First-principles data

Q: What does vdW-DF2 give for MnIr2Ge in No. 225?
A: The formation energy is -0.03 eV/atom.

Q: What does DFT (PBEsol) give for BaLaCoRuO6 in No. 82?
A: The formation energy is -2.09 eV/atom.

Task: estimate the DFT (r2SCAN) result for Co3GaVSe8 in No. 160 (remark: doubtful: it includes the strain energy of another functional's geometry).
Answer: formation energy -0.50 eV/atom

Q: What does PET-OMat-S (machine-learned potential) give for Rh3Co2 in Cmmm?
A: The formation energy is 0.06 eV/atom.